crystal  case  theory  remark  result
Pca2₁ Hf0.5Zr0.5O2 with Ga on 12.5% and Ta on 12.5% of the cation sites  stress-free, one quasi-random Hf12Zr12Ga4Ta4O64 cell, single domain, axis 1 the long one and 3 along the polarization as counted from fluorite  DFT-LDA  not checked against measurements  elastic stiffness coefficient c11 (Voigt notation) 329 GPa; elastic stiffness coefficient c22 (Voigt notation) 371 GPa; elastic stiffness coefficient c33 (Voigt notation) 381 GPa; elastic stiffness coefficient c23 (Voigt notation) 131 GPa; elastic stiffness coefficient c13 (Voigt notation) 100 GPa; elastic stiffness coefficient c12 (Voigt notation) 124 GPa
wurtzite AlN alloyed with In at 16.7% of the cation sites  (0001) film at -1% biaxial strain, one quasi-random Al40In8N48 cell, single domain  GGA-PBEsol  not checked against measurements  elastic stiffness coefficient c11 (Voigt notation) 355 GPa; elastic stiffness coefficient c12 (Voigt notation) 143 GPa; elastic stiffness coefficient c13 (Voigt notation) 106 GPa; elastic stiffness coefficient c33 (Voigt notation) 362 GPa; elastic stiffness coefficient c44 (Voigt notation) 92 GPa
wurtzite ZnO alloyed with Be at 16.7% of the cation sites  stress-free, one quasi-random Zn40Be8O48 cell, single domain  HSE  not checked against measurements  elastic stiffness coefficient c11 (Voigt notation) 232 GPa; elastic stiffness coefficient c12 (Voigt notation) 122 GPa; elastic stiffness coefficient c13 (Voigt notation) 106 GPa; elastic stiffness coefficient c33 (Voigt notation) 239 GPa; elastic stiffness coefficient c44 (Voigt notation) 51 GPa
Hf0.5Zr0.5O2 (polar orthorhombic Pca2₁) doped with In on 18.8% of the cation sublattice and charge-balanced by vacancies on 4.69% of O sites  stress-free, one quasi-random Hf13Zr13In6O61 cell, single domain, axis 1 the long one and 3 along the polarization as counted from fluorite  HSE  not checked against measurements; the polar phase is strongly distorted; a more distorted form of the stress-free polar phase is lower  elastic stiffness coefficient c11 (Voigt notation) 334 GPa; elastic stiffness coefficient c22 (Voigt notation) 389 GPa; elastic stiffness coefficient c33 (Voigt notation) 374 GPa; elastic stiffness coefficient c23 (Voigt notation) 129 GPa; elastic stiffness coefficient c13 (Voigt notation) 98 GPa; elastic stiffness coefficient c12 (Voigt notation) 129 GPa
polar orthorhombic (Pca21) ZrO2 with Ga on 3.12% of the cation sites, Sc on 3.12% of the cation sites and compensating vacancies on 1.56% of the O sites  stress-free, one quasi-random Zr30GaScO63 cell, single domain, axis 1 the long one and 3 along the polarization as counted from fluorite  r²SCAN  not checked against measurements  elastic stiffness coefficient c11 (Voigt notation) 327 GPa; elastic stiffness coefficient c22 (Voigt notation) 378 GPa; elastic stiffness coefficient c33 (Voigt notation) 382 GPa; elastic stiffness coefficient c23 (Voigt notation) 126 GPa; elastic stiffness coefficient c13 (Voigt notation) 99 GPa; elastic stiffness coefficient c12 (Voigt notation) 128 GPa
wurtzite AlN with Y on 41.7% of the cation sites  stress-free, one quasi-random Al28Y20N48 cell, single domain  r2SCAN+rVV10  not checked against measurements  elastic stiffness coefficient c11 (Voigt notation) 228 GPa; elastic stiffness coefficient c12 (Voigt notation) 124 GPa; elastic stiffness coefficient c13 (Voigt notation) 122 GPa; elastic stiffness coefficient c33 (Voigt notation) 195 GPa; elastic stiffness coefficient c44 (Voigt notation) 70 GPa
wurtzite AlN alloyed with Nd at 25% of the cation sites  stress-free, one quasi-random Al36Nd12N48 cell, single domain  HSE  not checked against measurements  elastic stiffness coefficient c11 (Voigt notation) 262 GPa; elastic stiffness coefficient c12 (Voigt notation) 119 GPa; elastic stiffness coefficient c13 (Voigt notation) 106 GPa; elastic stiffness coefficient c33 (Voigt notation) 272 GPa; elastic stiffness coefficient c44 (Voigt notation) 73 GPa
wurtzite-structure AlN containing 12.5 at.% calcium and 12.5 at.% tin relative to total cations  stress-free, one quasi-random Al36Ca6Sn6N48 cell, single domain  r²SCAN  not checked against measurements  elastic stiffness coefficient c11 (Voigt notation) 308 GPa; elastic stiffness coefficient c12 (Voigt notation) 125 GPa; elastic stiffness coefficient c13 (Voigt notation) 104 GPa; elastic stiffness coefficient c33 (Voigt notation) 285 GPa; elastic stiffness coefficient c44 (Voigt notation) 91 GPa
wurtzite-structure GaN containing 4.17 at.% zinc and 4.17 at.% titanium relative to total cations  stress-free, one quasi-random Ga44Zn2Ti2N48 cell, single domain  DFT-LDA  not checked against measurements  elastic stiffness coefficient c11 (Voigt notation) 353 GPa; elastic stiffness coefficient c12 (Voigt notation) 140 GPa; elastic stiffness coefficient c13 (Voigt notation) 106 GPa; elastic stiffness coefficient c33 (Voigt notation) 388 GPa; elastic stiffness coefficient c44 (Voigt notation) 91 GPa
wurtzite Al0.67Sc0.33N with C on 2.08% of the anion sites and O on 2.08% of the anion sites  stress-free, one quasi-random Al32Sc16CN46O cell, single domain  r2SCAN+rVV10  not checked against measurements  elastic stiffness coefficient c11 (Voigt notation) 313 GPa; elastic stiffness coefficient c12 (Voigt notation) 153 GPa; elastic stiffness coefficient c13 (Voigt notation) 132 GPa; elastic stiffness coefficient c33 (Voigt notation) 210 GPa; elastic stiffness coefficient c44 (Voigt notation) 104 GPa
polar orthorhombic (Pca21) Hf0.5Zr0.5O2 with uncompensated vacancies on 1.56% of the O sites  (111) film at 0% biaxial strain, one quasi-random Hf16Zr16O63 cell, single domain, axis 1 the long one and 3 along the polarization as counted from fluorite  r²SCAN  not checked against measurements  elastic stiffness coefficient c11 (Voigt notation) 370 GPa; elastic stiffness coefficient c22 (Voigt notation) 395 GPa; elastic stiffness coefficient c33 (Voigt notation) 379 GPa; elastic stiffness coefficient c23 (Voigt notation) 126 GPa; elastic stiffness coefficient c13 (Voigt notation) 107 GPa; elastic stiffness coefficient c12 (Voigt notation) 143 GPa
polar o-HfO2 co-doped with cation-site Ta (12.5%) and anion-site N (6.25%)  stress-free, one quasi-random Hf28Ta4O60N4 cell, single domain, axis 1 the long one and 3 along the polarization as counted from fluorite  r2SCAN+rVV10  not checked against measurements  elastic stiffness coefficient c11 (Voigt notation) 415 GPa; elastic stiffness coefficient c22 (Voigt notation) 428 GPa; elastic stiffness coefficient c33 (Voigt notation) 425 GPa; elastic stiffness coefficient c23 (Voigt notation) 141 GPa; elastic stiffness coefficient c13 (Voigt notation) 121 GPa; elastic stiffness coefficient c12 (Voigt notation) 156 GPa
Ca,O-codoped wurtzite Al0.67Sc0.33N with 8.33% of the cation sites occupied by Ca and 8.33% of the anion sites by O  stress-free, one quasi-random Al28Sc16Ca4N44O4 cell, single domain  HSE  not checked against measurements  elastic stiffness coefficient c11 (Voigt notation) 271 GPa; elastic stiffness coefficient c12 (Voigt notation) 143 GPa; elastic stiffness coefficient c13 (Voigt notation) 127 GPa; elastic stiffness coefficient c33 (Voigt notation) 197 GPa; elastic stiffness coefficient c44 (Voigt notation) 93 GPa
ZrO2 (polar orthorhombic Pca2₁) doped with Zn on 6.25% of the cation sublattice and charge-balanced by vacancies on 3.12% of O sites  stress-free, one quasi-random Zr30Zn2O62 cell, single domain, axis 1 the long one and 3 along the polarization as counted from fluorite  GGA-PBEsol  not checked against measurements  elastic stiffness coefficient c11 (Voigt notation) 317 GPa; elastic stiffness coefficient c22 (Voigt notation) 351 GPa; elastic stiffness coefficient c33 (Voigt notation) 358 GPa; elastic stiffness coefficient c23 (Voigt notation) 126 GPa; elastic stiffness coefficient c13 (Voigt notation) 103 GPa; elastic stiffness coefficient c12 (Voigt notation) 129 GPa
wurtzite Al0.67Sc0.33N alloyed with Y at 16.7% of the cation sites  stress-free, one quasi-random Al24Sc16Y8N48 cell, single domain  DFT-LDA  not checked against measurements  elastic stiffness coefficient c11 (Voigt notation) 258 GPa; elastic stiffness coefficient c12 (Voigt notation) 161 GPa; elastic stiffness coefficient c13 (Voigt notation) 136 GPa; elastic stiffness coefficient c33 (Voigt notation) 151 GPa; elastic stiffness coefficient c44 (Voigt notation) 99 GPa
wurtzite-structure AlN containing 16.7 at.% boron and 16.7 at.% gadolinium relative to total cations  stress-free, one quasi-random Al32B8Gd8N48 cell, single domain  DFT-LDA  not checked against measurements  elastic stiffness coefficient c11 (Voigt notation) 244 GPa; elastic stiffness coefficient c12 (Voigt notation) 108 GPa; elastic stiffness coefficient c13 (Voigt notation) 116 GPa; elastic stiffness coefficient c33 (Voigt notation) 289 GPa; elastic stiffness coefficient c44 (Voigt notation) 89 GPa